Calculated properties

DFT (r2SCAN) run on N vacancy in TiN(001)/m-ZrO2(010)/TiN(001), electrode site coordinated to 6 Ti, 4.2 Å in from interface 1, density per area 9.2×10¹³ cm⁻² (remark: one site in one model; the oxide holds a little charge at the Fermi level; only its sign was checked against measurements) finished: electron barrier shift (positive for an increase in effective work function) = -0.01 eV
DFT (r2SCAN) run on Ti vacancy in a stack of monoclinic HfO2(010) between TiN(001) electrodes with 3.7 more O per nm², electrode site coordinated to 6 N, 4.2 Å in from interface 1, density per area 9.4×10¹³ cm⁻² (remark: one site in one model; only its sign was checked against measurements) finished: electron barrier shift (positive for an increase in effective work function) = 0.00 eV
DFT (r2SCAN) run on Al on W's site in a stack of monoclinic HfO2(010) between W(110) electrodes with 5.6 more O per nm², interface 1, electrode-side interfacial plane, coordination 1 O + 10 W, 9.4×10^13 cm^-2 (remark: one site in one model; only its sign was checked against measurements) finished: electron barrier shift (positive for an increase in effective work function) = -0.01 eV
LAK run on an O vacancy in a stack of orthorhombic Hf0.5Zr0.5O2 between TiN(111) electrodes, 4.4 Å from the electrode's outer plane at interface 1, in the orthorhombic Hf0.5Zr0.5O2, at a site bonded to 2 Hf + 1 Zr, 6.3×10¹³ per cm² (remark: one site in one model; another form of the defect shifts it differently; the oxide holds a little charge at the Fermi level; only its sign was checked against measurements) finished: electron barrier shift (positive for an increase in effective work function) = 0.04 eV